DFT results

NdZnAl in P-62m
functional: PBEsol
lattice parameter along the a axis: 7.054 angstrom
lattice parameter c: 4.325 angstrom
mass density: 6.325 g/cm³
mean NN distance: 2.828 angstrom

layered hexagonal MgMoN2
functional: PBE0@PBE
calculated electronic band gap: 1.96 eV